Computed values

* LaCoGe2, (001)-oriented slab, around 8 angstroms thick, outermost cobalt swapped out for iron: r2SCAN (remark: doubtful) net magnetic moment 0.25 μB per atom